First-principles data

Formula & Symmetry & Case & Method & Work function φ [eV] \\
\hline
Ge4NbW & C2/m, no. 12 & (110)-oriented surface, d_slab = 12.4 Å & SCAN & 4.9 \\
CuPt2 & Pnma, no. 62 & (100)-oriented surface, d_slab = 7.6 Å & DFT-HSE06 & 5.4 \\
Ti5Rh4Pt & P4/mmm & (101) surface, 11.4 Å film & OFR2 & 4.0 \\
OSrY & C2/m, no. 12 & (001)-oriented surface, d_slab = 7.8 Å & HISS & 2.5 \\
CCrN2Ti2 & Immm, no. 71 & (010)-oriented surface, d_slab = 8.3 Å & optB88-vdW & 3.8 \\
CuPtZn3 & C2/c, no. 15 & (001)-oriented surface, d_slab = 6.5 Å & HISS & 4.7 \\
Nb7Mo & I4/mmm & (100) surface, 11.5 Å film & DFT-PBEsol & 4.6 \\
NiSi2Ti & - & (100)-oriented film, about 11 Å thick, orientation given in the ordered crystal's axes, with zirconium in place of the outermost titanium & DFT-HSE06 & 4.2 \\